{"compound": "Si: the Si(001) surface with 1 Cl, 1 P and 4 H added, structure 24314c", "method": "PBEsol", "energy relative to the initial configuration [eV]": -4.22}